Computed values

Task: estimate the r²SCAN result for monoclinic Ru2WTiSi4 in P2/m (on the lattice of TiWNi2Si4).
Answer: mean distance to the nearest neighbour 2.434 Å and mean distance from the Ru site to its 6 nearest neighbours 2.438 Å

Task: estimate the r²SCAN result for LaPtSn2Si in I4mm (on the lattice of LaPtGe2Si).
Answer: mean distance to the nearest neighbour 2.567 Å and mean distance from the Sn site to its 4 nearest neighbours 2.605 Å

Task: estimate the PBEsol result for tetragonal Co4EuP3 in P4/mmm (on the lattice of EuCu4P3).
Answer: mean distance to the nearest neighbour 2.365 Å and mean distance from the Co site to its 9 nearest neighbours 2.541 Å

Q: What does HSE06+D3 give for monoclinic BiSb3S2Se2Te2 in Pm (-3.6% uniaxial strain along [100], other dimensions held)?
A: The mean distance to the nearest neighbour is 2.760 Å, the shortest distance from Se to its first shell of neighbours is 2.934 Å and the longest distance from Se to its first shell of neighbours is 3.030 Å.

Q: What does r²SCAN give for monoclinic BiIn2LaSe4 in P2/m (+2.4% biaxial strain in the (010) plane, other dimensions held)?
A: The mean distance to the nearest neighbour is 3.095 Å, the shortest distance from In to its first shell of neighbours is 3.332 Å and the longest distance from In to its first shell of neighbours is 3.413 Å.

Q: What does HSE06 give for trigonal BaGe2Te3 in P-3m1 (on the lattice of BaSn2Te3)?
A: The mean distance to the nearest neighbour is 3.242 Å and the mean distance from the Ge site to its 6 nearest neighbours is 3.181 Å.

Q: What does PBEsol give for a nanosheet of SnSe (+3% biaxial strain in its plane)?
A: The mean distance to the nearest neighbour is 2.679 Å, the height between the outermost atoms is 2.684 Å, the shortest distance from Se to its first shell of neighbours is 2.679 Å and the longest distance from Se to its first shell of neighbours is 3.271 Å.

Task: estimate the r²SCAN result for BaRhO6Br in P312 (on the lattice of BaRhO6I) (remark: doubtful: two programs disagree under PBEsol).
Answer: mean distance to the nearest neighbour 2.009 Å and mean distance from the Br site to its 6 nearest neighbours 1.913 Å

Task: estimate the PBEsol result for L12 Co3Ti in Pm-3m (+3% biaxial strain in the (110) plane, other dimensions held).
Answer: mean distance to the nearest neighbour 2.514 Å, shortest distance from Ti to its first shell of neighbours 2.514 Å and longest distance from Ti to its first shell of neighbours 2.590 Å

Task: estimate the PBEsol result for cubic MnCrHf2 in Fm-3m (-3% uniaxial strain along [111], other dimensions held).
Answer: mean distance to the nearest neighbour 2.659 Å, shortest distance from Cr to its first shell of neighbours 2.664 Å and longest distance from Cr to its first shell of neighbours 2.733 Å

Task: estimate the r²SCAN result for CrB-type VB (-4.5% uniaxial strain along [010], other dimensions held).
Answer: mean distance to the nearest neighbour 1.993 Å, shortest distance from V to its first shell of neighbours 2.210 Å and longest distance from V to its first shell of neighbours 2.216 Å

Task: estimate the r²SCAN result for L21 SnCuNi2 (+1.5% uniaxial strain along [001], other dimensions held).
Answer: mean distance to the nearest neighbour 2.577 Å, shortest distance from Cu to its first shell of neighbours 2.577 Å and longest distance from Cu to its first shell of neighbours 2.577 Å